Simulation summary

compound, symmetry, case, method, remark, result
hafnium palladium silicide Hf2Pd3Si4, "P-3m1, trigonal", -, DFT (r2SCAN), -, mass per unit volume 8.137 g cm⁻³; mean nearest-neighbor separation 2.503 Å; cell parameter a 4.232 Å; c-axis length 10.38 Å; mean first-shell distance ⟨R⟩ for the Pd site 2.551 Å
Cu-Pt-Al compound Cu3Pt9Al4, "Amm2, orthorhombic", -, SevenNet-l3i5 (machine-learned potential), -, E_form -0.67 eV atom⁻¹
VCo2Sn, Fm-3m, -, hybrid DFT (HSE06), -, density of electronic states g(E) within roughly 0.2 eV on either side of the Fermi level 0.297 states/eV per atom; spin polarization near the Fermi level 70.88 %; largest local magnetic moment (spin contribution) 1.399 μB
gray As, R-3m, at 0.5 GPa, rVV10, -, density of electronic states g(E) within roughly 0.2 eV on either side of the Fermi level 0.110 states/eV per atom
Ag2CdSiS3Te, Cm, +0.8% biaxial strain in the (001) plane, DFT (r2SCAN), -, m_h* (harmonic average over directions) 0.776 m_e; E_strain 0.465 meV/atom; average of the two in-plane principal stresses (tension taken as positive) 0.423 GPa
Pt-Co-Al compound PtCoAl, "Pnma, orthorhombic", -, DFT-PBEsol, -, mass per unit volume 11.99 g cm⁻³; mean nearest-neighbor separation 2.496 Å; cell parameter a 5.357 Å; b lattice parameter 3.744 Å; c-axis length 7.758 Å; minimum pair distance r_min around Pt sites 2.553 Å
Ta-Fe compound TaFe2, "Fd-3m, cubic", -, hybrid DFT (HSE06), -, elastic modulus C44 96.33 GPa; largest local magnetic moment (spin contribution) 3.098 μB; polycrystalline Poisson's ratio ν (Hill average) 0.270; isotropic aggregate V_P 5.052 km/s; S-wave velocity of the polycrystalline material 2.837 km/s; Debye temperature from elastic wave velocities 387.4 K
PdTeO3, "P21/m, monoclinic", ε_biax = -1% in the (001) plane, r²SCAN+rVV10, -, median of the optical transition energies 5.213 eV; E_strain 0.716 meV/atom; average of the two in-plane principal stresses (tension taken as positive) -0.559 GPa
Mg2FeTaN4, P2/m, -, DFT-PBEsol, not the ground state, density of electronic states g(E) within roughly 0.4 eV on either side of the Fermi level 0.419 states/eV per atom
Cr-Ni compound CrNi3, "I4/mmm, tetragonal", -, PET-OMat-S (machine-learned potential), -, mean atomic volume 11.0 Å³/atom
Fe-Pt-Mn compound FePt2Mn, "Pmmm, orthorhombic", -, PET-OMat-S (machine-learned potential), not the ground state, bulk modulus B 173 GPa
Ruddlesden–Popper Sr3Ti2O7, "I4/mmm, tetragonal", "-4.5% equibiaxial strain in (110), other strain components zero", DFT (r2SCAN), -, m_h* (harmonic average over directions) 1.356 m_e; E_strain 71.83 meV/atom; average of the two in-plane principal stresses (tension taken as positive) -21.62 GPa
Sn2ZrS4Te2, "P-3m1, trigonal", at 8 GPa, DFT (LDA), -, mean atomic volume 20.7 Å³/atom
C5H4F2OS2, "C2/c, monoclinic", ε_biax = +1.5% in the (100) plane, MS1, -, calculated band gap E_g 3.83 eV
Fe-Co-Sn compound FeCoSn, "P3m1, trigonal", -, DFT-PBEsol, -, density of electronic states g(E) within roughly 0.2 eV on either side of the Fermi level 0.417 states/eV per atom; spin polarization near the Fermi level 28.30 %; largest local magnetic moment (spin contribution) 2.763 μB
tungsten molybdenum selenide WMo2Se6, "P-6m2, hexagonal", ε_biax = -1.5% in the (0001) plane, HSE06+D3, -, calculated band gap E_g 1.58 eV
SrCaSnGeSe4, P-1, -, r²SCAN+rVV10, doubtful, m_h* (harmonic average over directions) 0.556 m_e
titanium gallium carbide Ti2GaC, "R3m, rhombohedral", -, hybrid DFT (HSE06), -, mean atomic volume 13.5 Å³/atom
YPd5Se, P4/mmm, on the lattice of YPd5Te, DFT-PBEsol, -, 589 nm reflectivity 53.80 %; refractive index n (λ = 589 nm) 3.090; optical extinction coefficient at a wavelength of 589 nm 3.166; refractive index n (λ = 193 nm) 1.430; optical extinction coefficient at a wavelength of 193 nm 1.845
demicheleite-(Br) (bismuth sulfide bromide), "Pnma, orthorhombic", -, r²SCAN+D3(BJ), -, m_h* (harmonic average over directions) 0.931 m_e
Te2Se, "P63mc, hexagonal", -1.5% [0001] uniaxial strain, HSE06+D3, -, cell parameter a 4.047 Å; c-axis length 12.61 Å; mass per unit volume 6.204 g cm⁻³; mean nearest-neighbor separation 2.873 Å; minimum first-shell coordination distance d_min of Se 2.821 Å; longest center-to-vertex distance in the Se coordination polyhedron 2.821 Å
zirconium(IV) sulfide, "P63mc, hexagonal", ε_biax = -1% in the (0001) plane, SCAN+rVV10, -, m_h* (harmonic average over directions) 0.816 m_e; E_strain 2.547 meV/atom; average of the two in-plane principal stresses (tension taken as positive) -1.681 GPa
Ni6Al5Ga, Cmmm, -, MACE-MPA-0 (machine-learned potential), without LO-TO splitting, highest phonon wavenumber at q = 0 (without LO–TO splitting) 343 cm^-1
potassium bismuth chloride KBiCl6, "R-3m, rhombohedral", -, DFT (r2SCAN), -, mean atomic volume 33.8 Å³/atom
yttrium gallium bromide YGaBr6, "Fm-3m, cubic", -, DFT-PBEsol, doubtful, m_h* (harmonic average over directions) 1.155 m_e
Cu-Ag-In-Sn compound Cu4Ag3In3Sn2, "R3m, rhombohedral", -, optPBE-vdW, -, density of electronic states g(E) within roughly 0.4 eV on either side of the Fermi level 0.339 states/eV per atom
Ti-Ni compound Ti4Ni, "I4/m, tetragonal", -, EAM (force field), without LO-TO splitting, highest phonon wavenumber at q = 0 (without LO–TO splitting) 289 cm^-1
NbWSi3C5, P3m1, -, DFT-PBEsol, -, cell parameter a 3.133 Å; c-axis length 13.52 Å; mass per unit volume 6.087 g cm⁻³; mean nearest-neighbor separation 1.929 Å
Co-Ni compound Co5Ni3, "Cmmm, orthorhombic", -, DFT-PBEsol, -, mean atomic volume 10.4 Å³/atom
barium iron rhodium oxide BaFeRhO6, "P312, trigonal", at 3 GPa, DFT (LDA), -, mean atomic volume 13.0 Å³/atom
silver cyanide, "R3m, rhombohedral", "+1% equibiaxial strain in (11-20), other strain components zero", TPSSh, -, calculated smallest valence-to-conduction band gap at the same k-point 4.779 eV
vanadium cobalt nickel silicide V2CoNiSi2, "P-4m2, tetragonal", ε_biax = -0.5% in the (001) plane, mBEEF, doubtful, spin polarization near the Fermi level 87.98 %